compound  case  theory  remark  result
GeCl4 adsorbed on the hydroxylated α-Al2O3 (0001) surface (15.3 bridging OH nm⁻²)  coverage 0.73 per nm², intact  r²SCAN+rVV10  -  minimum H-bond length, surface O-H···Cl (H···acceptor distance) 2.52 Å; largest-magnitude change in Ge-Cl bond length on adsorption (signed) 0.008 Å
aniline adsorbed on β-Si3N4(0001) with 6.0 NH2 and 6.0 NH per nm²  coverage 0.67 per nm², intact  r²SCAN+rVV10  -  r_min(H···N), hydrogen bond N–H···N with adsorbate as H donor 2.08 Å; largest-magnitude change in C-N bond length on adsorption (signed) -0.014 Å; largest-magnitude change in N-H bond length on adsorption (signed) 0.010 Å
MeOH adsorbed on TiN(111), with a full layer of O in the places of the next N, and H on one O in three  coverage 1.08 per nm², intact  r²SCAN+rVV10  an idealized termination  min. d(H···O), H-bond with surface O-H as the donor 1.64 Å; largest-magnitude change in O-H bond length on adsorption (signed) 0.018 Å; largest-magnitude change in C-O bond length on adsorption (signed) 0.009 Å; largest-magnitude change in C-H bond length on adsorption (signed) -0.001 Å
NH3 adsorbed on α-cristobalite SiO2(101) with 2.4 × 10¹⁴ OSiMe3 and 2.4 × 10¹⁴ OH per cm²  coverage 0.61 per nm², intact  r²SCAN+rVV10  one of several forms of this termination  minimum H-bond length, surface O-H···N (H···acceptor distance) 1.63 Å; largest-magnitude change in N-H bond length on adsorption (signed) 0.004 Å
Mo(CO)6 adsorption complex on OH-covered amorphous HfO2, with 6.7 OH groups/nm²  coverage 0.84 per nm², intact  r²SCAN+rVV10  one small patch, and a learned potential made the glass  min. d(H···O), H-bond with surface O-H as the donor 2.14 Å; largest-magnitude change in Mo-C bond length on adsorption (signed) 0.016 Å
iPrOH adsorbed on bare α-MoO3(010)  coverage 0.77 per nm², intact  r²SCAN+rVV10  -  r_min(H···O), hydrogen bond O–H···O with adsorbate as H donor 2.17 Å; largest-magnitude change in C-O bond length on adsorption (signed) 0.010 Å
H2S adsorbed on Si(111) with monolayer OH termination of the top Si atoms  coverage 0.87 per nm², intact  r²SCAN+rVV10  an idealized termination  closest H···O hydrogen-bonding contact, adsorbate S-H as donor 2.04 Å; largest-magnitude change in S-H bond length on adsorption (signed) 0.011 Å
N2H4 adsorbed on 4H-SiC(0001), with one OH on each top Si atom  coverage 1.02 per nm², intact  r²SCAN+rVV10  an idealized termination  minimum H-bond length, surface O-H···N (H···acceptor distance) 1.54 Å; largest-magnitude change in N-H bond length on adsorption (signed) 0.005 Å; maximum adsorption-induced N–N bond length change 0.001 Å
HF adsorbed on hydroxylated wurtzite ZnO(10-10), with 3.0 terminal OH, 3.0 bridging OH and 3.0 H2O per nm²  coverage 0.75 per nm², intact  r²SCAN+rVV10  at best metastable, as a reacted form is lower in r2SCAN+rVV10  closest H···O hydrogen-bonding contact, adsorbate F-H as donor 1.30 Å; largest-magnitude change in F-H bond length on adsorption (signed) 0.139 Å
H2O on the fluorinated rutile GeO2(110) surface carrying 5.6 terminal and 5.6 bridging F atoms per nm²  coverage 0.93 per nm², intact  r²SCAN+rVV10  -  closest H···F hydrogen-bonding contact, adsorbate O-H as donor 2.00 Å; largest-magnitude change in O-H bond length on adsorption (signed) 0.004 Å
H2O/AlN(10-10)-(OH,H) with one OH on every top Al and one H on every top N  coverage 1.08 per nm², intact  r²SCAN+rVV10  the surface is metastable, as it has a lower form  r_min(H···O), hydrogen bond O–H···O with adsorbate as H donor 1.72 Å; largest-magnitude change in O-H bond length on adsorption (signed) 0.027 Å